{"formula": "RuO4(a) → RuO3(a) + O(a) on the Ru(10-15) surface with a preadsorbed hydrogen density of 14.8 atoms/nm²", "case": "1.35 nm² cell", "xc": "RPBE//rev-vdW-DF2", "remark": "the layer rearranges into a higher form than its reference, and a lower one may exist; the layer has a lower arrangement that the search missed; further bonds break past the saddle", "activation barrier from the adsorbed reactant [eV]": 0.20}
{"formula": "amorphous In-Ga-Zn oxide (In:Ga:Zn = 5:1:3)", "case": "O atom (bonded to 3 In and 1 Zn at 2.01 to 2.29 Å), defect-free, quenched sample 5", "xc": "r²SCAN", "remark": "such values missed their lab check; a learned potential made the glass", "quadrupole coupling C_Q of ¹⁷O [MHz]": 2.03, "field-gradient asymmetry η": 0.46}
{"formula": "SnO2(110) (rutile), originally bare, carrying 4.7 adsorbed H per nm²", "case": "removal of one surface atom as H2O(g), 1.29 nm² cell", "xc": "r2SCAN+rVV10", "remark": "not checked against measurements; a rebuilt layer, which a real surface needn't reach; an upper bound; electrons probably enter the slab's conduction band, so it's sensitive to the cell and method; sensitive to the slab's thickness", "removal energy (at the easiest site found, with any ligands taken from the surface) [eV]": 1.79}
{"formula": "Al1 Os1", "sg": "Pm-3m, no. 221", "case": "freestanding (100) thin film (t = 1.05 nm), 7 atomic layers, both faces Al-terminated, 300 K, current along [010]", "xc": "PBEsol on rescaled r2SCAN geometries", "remark": "not checked against measurements", "ballistic conductance per width (Fermi level shifted by -0.2 eV) [G₀/nm]": 13.4, "ballistic conductance per width (Fermi level shifted by -0.1 eV) [G₀/nm]": 13.5, "ballistic conductance per width (Fermi level shifted by +0.1 eV) [G₀/nm]": 10.6, "ballistic conductance per width (Fermi level shifted by +0.2 eV) [G₀/nm]": 8.35}
{"formula": "gaseous Hf(NMe2)3(OMe)", "case": "name: tris(dimethylamido)(methoxo)hafnium", "xc": "binary-encounter-Bethe (BEB) theory on G0W0 levels//ωB97X-D3(BJ)", "remark": "not checked against measurements", "total electron-impact ionization cross section at 10 eV [Å²]": 1.07, "total electron-impact ionization cross section at 12 eV [Å²]": 2.71, "total electron-impact ionization cross section at 15 eV [Å²]": 6.15, "total electron-impact ionization cross section at 20 eV [Å²]": 14.2, "total electron-impact ionization cross section at 30 eV [Å²]": 25.5, "total electron-impact ionization cross section at 50 eV [Å²]": 34.6}
{"formula": "(010) surface of fluorinated β-Ga2O3, 11.6 F atoms/nm²", "case": "ligand transfer F* + SiF3Cl → Cl* + SiF4, which hands Cl to a top Ga atom (originally bonded to 3 F and 2 O), 1.37 nm² cell", "xc": "r2SCAN+rVV10", "remark": "the ligand ends on another atom; the surface is metastable, as it has a lower form", "zero-point correction to the reaction energy (from the separated reactants to the separated products) [eV]": 0.01}
{"formula": "amorphous indium gallium zinc oxide with an atomic ratio of In:Ga:Zn = 1:3:6", "case": "In atom (with a share of the trapped electrons; neighbours O at 2.11, 2.19 and 2.19 Å; nearest metal Zn at 2.60 Å; 2.87 Å from the defect) at interstitial H (charge -1; as a hydroxyl; nearest metals Ga at 2.5 Å, Zn at 2.7 Å, Ga at 2.8 Å, Zn at 2.9 Å and In at 2.9 Å)", "xc": "HSE06 ΔSCF on r2SCAN geometries", "remark": "not checked against measurements; a learned potential made the glass; metals trap two of the electrons, and in HSE06 such forms are almost never as stable as charge +1; includes a lasting rearrangement of the glass; without the cell's charged background, about 0.2 eV higher per unit of positive charge", "core-level In 3d binding-energy shift (relative to its element's mean in the defect-free film) [eV]": -0.58}
{"formula": "elementary step Si3H8* → SiH3SiH2* + SiH3* on CoSi(100) (Co/Si termination) precovered with 1.3 N,N'-diisopropylacetamidinate per nm²", "case": "1.56 nm² cell, iPr-amd: N,N'-diisopropylacetamidinate", "xc": "harmonic transition-state theory on rev-vdW-DF2", "remark": "this method missed its lab check on clean surfaces' barriers", "log10 of the backward rate constant in s⁻¹ (300 °C, per site at unit coverages)": 2.1, "log10 of the reaction probability per collision from the gas (300 °C, if the layer doesn't block it)": 0.0}
{"formula": "clean Ti(0001) surface", "case": "F atom (bonded to 3 Ti of the surface; one of 2 alike) of reacted hexafluoroacetylacetone (enol) (split into C5HF4O2 (on Ti), 2 × F (on Ti) and H (on Ti)), coverage 0.84 per nm²", "xc": "r2SCAN on r2SCAN+rVV10 geometries", "remark": "other products may be lower", "Bader charge of F (ground state) [e]": -0.81, "Bader charge of F (with the core hole, counting its charge) [e]": -0.10, "adsorbate's gain of Bader electrons with the core hole (which overstates the charge transfer)": 0.34}
{"formula": "densified non-crystalline SiO2", "case": "reaction Si-O + HCl → Si-Cl + H-O of one molecule with one Si-O bond, lowest found in a search over such bonds", "xc": "rev-vdW-DF2 on r2SCAN+rVV10 geometries", "remark": "the same calculation in r2SCAN+rVV10 missed its lab check on reaction energies; the glass is a bond-switching model", "reaction energy (from the free gas and the empty glass, negative if favourable) [eV]": -0.04}
{"formula": "metal-ferroelectric-metal stack of (111)-oriented Pca2_1 Hf0.5Zr0.5O2 and Pt(111) electrodes at zero bias", "case": "6 cation planes thick, ordered alloy, fcc Pt strained to fit the film, abrupt single-domain model, polarization counted from cubic fluorite, with 1/2 N added for each outermost cation at its top interface, polarized toward the top interface", "xc": "RPBE on r2SCAN+rVV10 geometries", "remark": "not checked against measurements; an electrode reconstructed; an electrode reconstructed in the reference capacitor; includes any change in the interface's reconstruction", "energy change from the stoichiometric interface (relative to N2 at 0 K, uncorrected) [eV per N added]": 1.04}
{"formula": "pristine m-ZrO2(-111) surface", "case": "band of the Mo-O stretch of O bonded to Mo and two Zr (one mode per cell) at the reacting site after the step MoO2Cl2 → MoO2Cl* + Cl*, 1.3 nm² cell", "xc": "rev-vdW-DF2", "remark": "the product may have lower forms", "mean length of the stretching bonds [Å]": 1.848}
{"formula": "zircon (ZrSiO4)", "case": "Mo at the Si position", "xc": "DD-RSH-CAM", "highest stable charge [e]": 2}
{"formula": "amorphous indium zinc oxide with an atomic In:Zn ratio of 1:3", "case": "O atom (bonded to 4 Zn; 3.13 Å from the defect) at an O vacancy with one H 4.1 Å away (charge -1; as H on metal; the missing O was bonded to 1 In and 3 Zn; the metals nearest to the vacant site are In at 1.4 Å, Zn at 1.8 Å, Zn at 2.1 Å, Zn at 2.7 Å and Zn at 3.3 Å)", "xc": "r²SCAN", "remark": "not checked against measurements; a learned potential made the glass; it may ionize in a larger cell; metals trap two of the electrons, and in HSE06 such forms are almost never as stable as charge +1; without the cell's charged background, about 0.2 eV higher per unit of positive charge; with the core hole its sign may differ", "initial-state O 1s binding-energy shift (relative to its element's mean in the defect-free film) [eV]": -0.46, "initial-state O 1s binding-energy shift (relative to the same atom without the defect) [eV]": 0.01}
{"formula": "2H-MoTe2 (space group P63/mmc) with Se replacing 2.08% of the Te atoms (5.4×10²⁰ cm⁻³)", "case": "bulk layered crystal, periodic array of neutral dopants, at the undoped r2SCAN+rVV10 lattice, no spin-orbit coupling", "xc": "HSE06 on r2SCAN+rVV10 geometries", "remark": "not checked against measurements", "number of free carriers per dopant in the host's bands": 0.00, "computed band gap of the undoped host [eV]": 1.180, "computed gap between the doped cell's filled and empty bands (at the sampled k-points) [eV]": 1.184}
{"formula": "β-SiC", "case": "vanadium at the Si position, 3C polytype, charge -1, spin 1, about Td symmetry, nucleus: C with 4 Si at 1.87 to 1.89 Å, 4.78 Å from the atom with the most spin, mean of 12 alike", "xc": "r2SCAN on HSE06 geometries", "remark": "in a test radical the isotropic part was over 25% off the all-electron value", "isotropic ¹³C hyperfine coupling a [MHz]": 1.57, "axial ¹³C hyperfine coupling b (A∥ = a + 2b) [MHz]": 0.14}
{"formula": "the gas-phase protolysis Ir(CH2CHCHCH2)Cp + HI → Ir(CH2CHCHCH2)I + CpH", "xc": "PBE0-D3(BJ)//ωB97X-D3(BJ)", "remark": "the same calculation in ωB97M-V missed its lab check on transition metals' reaction enthalpies", "reaction enthalpy at 298 K [kJ/mol]": 82.2}
{"formula": "a shorted capacitor of polar (Pca21) HfO2 (001) between V(110) electrodes", "case": "8 cation planes thick, bcc V strained to fit the film, abrupt single-domain model, polarization counted from cubic fluorite", "xc": "PBEsol on r2SCAN+rVV10 geometries", "remark": "the same calculation in r2SCAN+rVV10 missed its lab check; includes any change in the interface's bonding", "change in the electron barrier on polarization switching (pointing away from the electrode minus toward it) [eV]": 0.22}
{"formula": "protolytic elimination of HCl from W(CH3O)3Cl2 + CH3OH to form W(CH3O)4Cl in the gas phase", "xc": "ωB97M-V//ωB97X-D3(BJ)", "remark": "this method missed its lab check on transition metals' reaction enthalpies; strong spin-orbit coupling is left out", "reaction enthalpy at 298 K [kJ/mol]": 15.0, "Gibbs energy of reaction at 100 °C and 1 bar [kJ/mol]": 22.7, "Gibbs energy of reaction at 200 °C and 1 bar [kJ/mol]": 25.2, "Gibbs energy of reaction at 300 °C and 1 bar [kJ/mol]": 27.6, "Gibbs energy of reaction at 400 °C and 1 bar [kJ/mol]": 30.1}
{"formula": "CCHCC* dissociation into CCHC* and C* on Si-terminated HfSi(210), cell axes b < c < a", "xc": "RPBE//rev-vdW-DF2", "activation barrier from the adsorbed reactant [eV]": 1.30}
{"formula": "gaseous 1,3-C4F6", "case": "name: hexafluoro-1,3-butadiene", "xc": "binary-encounter-Bethe (BEB) theory on G0W0 levels//ωB97X-D3(BJ)", "remark": "not checked against measurements", "electron-impact ionization rate coefficient (Maxwellian electrons, kT = 2 eV) [m³/s]": 1.1e-16, "electron-impact ionization rate coefficient (Maxwellian electrons, kT = 3 eV) [m³/s]": 1.1e-15, "electron-impact ionization rate coefficient (Maxwellian electrons, kT = 5 eV) [m³/s]": 8.5e-15, "electron-impact ionization rate coefficient (Maxwellian electrons, kT = 10 eV) [m³/s]": 5.8e-14}
{"formula": "AlN(0001) with 3/4 ML of F (1 ML = one per top-layer Al atom)", "case": "surface Al atom (bonded to 3 N; 2.1 Å below the adsorbate-free surface's top heavy atom) beside intact adsorbed GaMe3, coverage 1.00 per nm²", "xc": "PBEsol ΔSCF on r2SCAN+rVV10 geometries", "remark": "its lab check passed, but had no case like this; the slab has an unscreened polarization field; the slab's own field lowers the top's lines by roughly 0.55 eV against the substrate's; its calibration, in a metal, may not carry over; at best metastable, as a reacted form is lower; a bond of the surface opens", "core-level Al 2p3/2 binding energy (from the vacuum level of the adsorbate-free surface, calibrated to one measured line) [eV]": 80.59}
{"formula": "IrSi", "sg": "Pnma", "case": "Ru on Si's site", "xc": "r²SCAN", "remark": "not checked against measurements", "solution energy (against bulk Ru and bulk Si) [eV]": 3.61}
{"formula": "initially bare Si(100), with buckled dimers (p(2×2)), then modified (added H: 1.7 per nm²)", "case": "recoil ejection of SiH from the surface, kick along the outward normal to the group SiH as a whole, which has 3 Si-Si bonds to the surface and whose Si lies 1.38 Å below the highest atom, 1.18 nm² cell at 0 K", "xc": "r2SCAN molecular dynamics", "remark": "this method missed its lab check on differences between elements' cohesive energies; a weaker kick sends it skimming sideways, and might free it in the end", "threshold recoil energy [eV]": 9.10, "ratio of the threshold recoil energy to the frozen-atom removal energy": 1.32}
{"formula": "gaseous Ti(NH2)2(NMe2)", "case": "name: diamido(dimethylamido)titanium", "xc": "binary-encounter-Bethe (BEB) theory on Hartree-Fock orbitals with an ωB97M-V threshold", "remark": "not checked against measurements", "total electron-impact ionization cross section at 8 eV [Å²]": 0.156, "total electron-impact ionization cross section at 10 eV [Å²]": 0.444, "total electron-impact ionization cross section at 12 eV [Å²]": 1.25}
{"formula": "silicon-doped InAlP2 (P-4m2) with [Si_In] = 1.4×10²¹ cm⁻³ (12.5% of that sublattice)", "case": "ordered alloy, periodic array of neutral dopants, at the undoped r2SCAN lattice, no spin-orbit coupling", "xc": "LAK on r2SCAN geometries", "remark": "the same calculation in HSE06 missed its lab check", "optical effective mass (undoped host with as many electrons in rigid bands) [m_e]": 0.489, "unscreened plasma energy (undoped host with as many electrons in rigid bands) [eV]": 1.96}
{"formula": "monoclinic HfO2", "case": "pair made of In at the Hf position and S at the O position, charge 0, spin 1/2, on the O site with 3 Hf at a mean 2.08 Å, about C1 symmetry, nucleus: S with 1 In at 2.36 Å, 2 O at 2.36 to 2.62 Å and 3 Hf at 2.46 to 2.84 Å, part of the defect and with the most spin", "xc": "HSE", "remark": "this charge is never the stable one", "quadrupole coupling eQVzz/h of ³³S [MHz]": -29.0, "field-gradient asymmetry η": 0.31, "net spin on the atom (in its Voronoi cell) [electrons]": 0.474, "net s spin on the atom (in its PAW sphere) [electrons]": 0.014, "net p spin on the atom (in its PAW sphere) [electrons]": 0.310, "net d spin on the atom (in its PAW sphere) [electrons]": 0.005}
{"formula": "H2O adsorbed on Mo(110) precovered with 1.7 PhEt per nm²", "case": "1.75 nm² cell, PhEt: ethylbenzene", "xc": "optB88-vdW//rev-vdW-DF2", "remark": "the same calculation in rev-vdW-DF2 missed its lab check on clean surfaces; the search may have missed a lower arrangement of the layer; the clean surface's cell may differ in width", "change in adsorption energy from the clean surface (positive if weaker) [eV]": 0.11}
{"formula": "one HF molecule on free-standing graphene with a four-atom hole (one C and its three neighbours)", "xc": "r2SCAN+rVV10", "remark": "r2SCAN+rVV10 missed its lab check on the few such cases measured; assumes that the spin changes freely", "barrier to pass through the sheet from its physisorption well [eV]": 2.04}
{"formula": "V_O defect in amorphous In-Ga-Zn oxide, In/Ga/Zn = 2/1/1", "case": "171-atom sample no. 2", "xc": "DD-PBE0", "remark": "a learned potential made the glass; not checked against measurements; corrected for the glass's own relaxation", "long-range migration barrier from the deepest site (charge +2) [eV]": 1.30}
{"formula": "gaseous NFCl", "case": "name: chlorofluoronitrogen", "xc": "binary-encounter-Bethe (BEB) theory on G0W0 levels//ωB97X-D3(BJ)", "remark": "not checked against measurements", "total electron-impact ionization cross section at 12 eV [Å²]": 0.0289, "total electron-impact ionization cross section at 15 eV [Å²]": 0.397, "total electron-impact ionization cross section at 20 eV [Å²]": 1.44, "total electron-impact ionization cross section at 30 eV [Å²]": 3.29, "total electron-impact ionization cross section at 50 eV [Å²]": 5.15, "total electron-impact ionization cross section at 70 eV [Å²]": 5.77}
{"formula": "amorphous Ga-Zn oxide (Ga:Zn = 5:1)", "case": "O atom (bonded to 2 Ga and 1 Zn at 1.83 to 1.98 Å), defect-free, quenched sample 5", "xc": "r²SCAN", "remark": "such values missed their lab check; a learned potential made the glass", "quadrupole coupling C_Q of ¹⁷O [MHz]": 5.48, "field-gradient asymmetry η": 0.55}